Calculated properties

When the reaction nPrCOOH → C4H7O2* + H* (by C-H scission; nPrCOOH = butanoic acid) on bare Ru(0001) (1.01 nm² cell) is calculated with optB88-vdW//r2SCAN+rVV10 (remark: not checked against measurements), the reaction energy (from the separated reactants to the adsorbed products, with the surface annealed) is -1.34 eV.
We ran rev-vdW-DF2 on the reaction MoBr4* → MoBr3* + Br* on Mo(110) precovered with 8.0 N per nm² (1.12 nm² cell) (remark: this method puts whole depositions too far uphill; the layer rearranges into a higher form than its reference, and a lower one may exist; an adsorbed state may be short-lived; it may split as it lands) and found that its reaction energy (each species adsorbed separately) is -0.25 eV.